## Ba4TiN4(10-1) surface (P-1, #2)
r²SCAN results
surface formation energy: 0.44 J/m2